When Ga3O3N (space group P-6) is calculated with r2SCAN + spin-orbit coupling, the valence-band spin splitting Δv is 0.00 meV and the conduction-band spin splitting Δc is 0.00 meV.
When orthorhombic Ba5Sb4 (space group Cmce) is calculated with r2SCAN+rVV10, the mean Ba Bader volume is 31.0 Å3 and the mean Sb Bader volume is 52.8 Å3.
We ran r2SCAN on trigonal Y6NiSi2S14 (space group P3) and found that its elastic constant C11 is 127 GPa, its elastic constant C12 is 43.3 GPa, its elastic constant C13 is 58.8 GPa, its elastic constant C33 is 79.4 GPa, its elastic constant C44 is 43.7 GPa and its elastic constant C14 is 1.9 GPa.
When YMg2Au2Zn2 (space group R-3m) is calculated with r2SCAN, the average volume per atom is 19.6 A^3/atom.
We ran r2SCAN+rVV10 on orthorhombic PTeCl9 (space group Ima2) and found that its K0 is 14 GPa.
We ran r2SCAN on orthorhombic Sr2Cu3Zn (space group Fmmm) and found that its bulk resistivity times mean free path along the axis where the product is largest is 21.5 ×10⁻¹⁶ Ω m².
When ScZrCo2 (space group Fm-3m) is calculated with r2SCAN, the K0 is 122 GPa.
We ran r2SCAN on the 193Ir Mössbauer spectrum of Ti6IrPt (space group Pm-3) and found that its δ(Ir) relative to metallic Ir is 1.96 mm/s.
When RbAlAs2O7 (space group P-1) is calculated with r2SCAN, the B/G is 1.35, the longitudinal wave velocity is 5.45 km/s, the transverse sound velocity is 3.33 km/s, the mean sound velocity vm is 3.67 km/s, the Debye temperature is 455 K and the κph,min is 1.2 W/m-K.
When rhombohedral BaMgBiI (space group R-3m) is calculated with r2SCAN+rVV10, the energy offset between the first and second valence bands is 0.00 eV.
We ran r2SCAN on triclinic Fe2Rh5Ir5 (space group P-1) and found that its maximum spin moment within an atomic sphere is 3.25 μ_B.
When trigonal Ni2GaTe3 (space group P-3m1) is calculated with r2SCAN+rVV10, the plasma frequency ωp is 3.27 eV, the root-mean-square Fermi velocity is 5.14 ×10⁵ m/s, the λ × ρ0 is 25.4 ×10⁻¹⁶ Ω m², the minimum unscreened plasma frequency is 2.56 eV, the maximum plasma frequency is 3.58 eV and the ρ0λ along the best axis is 21.6 ×10⁻¹⁶ Ω m².